DFT (r2SCAN) run on NiCo3Sn6Te6 (space group P1) (remark: the magnetic order is undecided) finished: total magnetic moment per atom = 0.0 Bohr magnetons per atom
r²SCAN+rVV10 run on triclinic Ag15GaRhSn7Se8S16 (space group P1, #1) finished: total magnetic moment per atom = 0.0 Bohr magnetons per atom
DFT (r2SCAN) run on monoclinic ScTi8O6 (space group P2/c, #13) finished: total magnetic moment per atom = 0.0 Bohr magnetons per atom
r²SCAN+rVV10 run on rhombohedral SnNbS2 (space group R-3m, #166) finished: total magnetic moment per atom = 0.0 Bohr magnetons per atom
DFT (r2SCAN) run on Zr12Sn2RuO28(PO4) (space group I-42m) finished: total magnetic moment per atom = 0.0 Bohr magnetons per atom
r²SCANh run on La2TeO6 (space group P321) finished: total magnetic moment per atom = 0.0 Bohr magnetons per atom
hybrid DFT (HSE06) run on Sr7Mn16GeF48 (space group P31m) (remark: the magnetic order is undecided) finished: total magnetic moment per atom = 0.6 Bohr magnetons per atom
r²SCAN+rVV10 run on orthorhombic cesium perrhenate (space group Pbcn, #60) finished: total magnetic moment per atom = 0.0 Bohr magnetons per atom
DFT (r2SCAN) run on orthorhombic NaNb2O4 (space group Pnnm, #58) finished: total magnetic moment per atom = 0.0 Bohr magnetons per atom
DFT (r2SCAN) run on monoclinic Zn14InGa3O20 (space group P2/m, #10) finished: total magnetic moment per atom = 0.0 Bohr magnetons per atom
DFT (r2SCAN) run on CuSc3O6 (space group R3) (remark: the magnetic order is undecided) finished: total magnetic moment per atom = 0.2 Bohr magnetons per atom
hybrid DFT (HSE06) run on triclinic copper metavanadate (space group P-1, #2) (remark: the magnetic order is undecided) finished: total magnetic moment per atom = 0.1 Bohr magnetons per atom
r²SCAN+rVV10 run on Mg2MnN2 (space group Ibca) finished: total magnetic moment per atom = 0.0 Bohr magnetons per atom
hybrid DFT (HSE06) run on cubic cadmium pyrotantalate (space group Fd-3m, #227) finished: total magnetic moment per atom = 0.0 Bohr magnetons per atom
DFT (r2SCAN) run on orthorhombic Ba7Mg2Au10 (space group Immm, #71) finished: total magnetic moment per atom = 0.0 Bohr magnetons per atom
r²SCAN+rVV10 run on tetragonal LiTlCd2Se4 (space group I-42m, #121) finished: total magnetic moment per atom = 0.0 Bohr magnetons per atom